Compound  Symmetry  Case  Theory  Remark  Surface energy per unit area [J/m^2]
Ba4CaSb3O12  Im-3m  (210) surface  r2SCAN meta-GGA  -  0.77
body-centered cubic Ag3PO4  -  (110) slab  r2SCAN meta-GGA  -  0.46
TiV2Mo6  P-31m, no. 162  (10-11) slab  r2SCAN meta-GGA  -  3.10
FeNi2  Cmmm, no. 65  (001) slab  r2SCAN meta-GGA  -  2.59
LaLu3Te6  C2/m, no. 12  (10-1) slab  r2SCAN meta-GGA  -  0.39
Zr2Co2SnTe  I-42d, no. 122  (111) slab, no spin  r2SCAN+rVV10  may be polar  2.11
MgSnSbAs  I212121, no. 24  (001) slab  r2SCAN meta-GGA  -  0.55
PrIr2Si2  I4/mmm, no. 139  (104) slab  r2SCAN meta-GGA  -  1.74
FeSeS  Pbca  (410) surface, no spin  r2SCAN+rVV10  -  1.36
CsTaO3  Pbcm  (100) surface  r2SCAN meta-GGA  -  0.35
HgTiO3  R-3, no. 148  (0001) slab  r2SCAN meta-GGA  -  0.52
Mn3Al4Ge2  Fdd2  (101) surface  r2SCAN meta-GGA  -  1.13
KNbN2  I-42d, no. 122  (101) slab  r2SCAN meta-GGA  perhaps lowered by a distortion  1.34
LiCo3Ni4Si14  R3, no. 146  (41-50) slab, no spin  r2SCAN meta-GGA  -  1.43
Sr2OBr2  Ibam, no. 72  (130) slab  r2SCAN meta-GGA  -  0.38
Au3Hg  P-3m1  (10-10) surface  r2SCAN meta-GGA  -  0.46
D022 TaPd3  I4/mmm, no. 139  (114) slab  r2SCAN meta-GGA  -  2.28
MgPt2Be2  P4/mbm, no. 127  (110) slab  r2SCAN meta-GGA  -  1.60
Mg5Hg2Ga  I4/mcm, no. 140  (001) slab  r2SCAN meta-GGA  -  0.66
LiNiPO4  Cmcm, no. 63  (100) slab  r2SCAN+U  perhaps lowered by a distortion  1.01
ordered MnCoGe0.25Si0.75  Pm, no. 6  (11-2) slab  r2SCAN meta-GGA  -  1.95
In16O17  Amm2  (100) surface  r2SCAN meta-GGA  -  0.71
Cs6SBr  C2/m, no. 12  (010) slab  r2SCAN+rVV10  -  0.09
Zn7(CN2)6(OH)F  Imm2, no. 44  (100) slab  r2SCAN+rVV10  -  0.60
LiCaSn  P-6m2, no. 187  (10-13) slab  r2SCAN meta-GGA  -  0.75
SrCu2SnGeTe4  Cm, no. 8  (110) slab  r2SCAN+rVV10  -  0.40
LiGeNbO5  Pnma  (100) surface  r2SCAN+rVV10  -  1.16
Cr2BeSi3  P3112, no. 151  (11-20) slab  r2SCAN meta-GGA  -  1.99
Bi2O2Te  I4/mmm, no. 139  (103) slab  r2SCAN+rVV10  -  0.62
CsTlBr3  Fm-3m  (211) surface  r2SCAN+rVV10  -  0.21
InAlO3  R3m, no. 160  (11-20) slab  r2SCAN meta-GGA  -  1.45
Ca6Ta7N14  R-3  (2-1-13) surface  GGA-PBEsol  -  1.29